Simulation summary

amorphous form of InGaZnO$_4$, Zn atom (bonded to 4 O at 1.92 to 2.02 Å), defect-free, quenched sample 4 by r²SCAN with semicore states (remark: such values missed their lab check; a learned potential made the glass) → quadrupole coupling C_Q of ⁶⁷Zn 19.4 MHz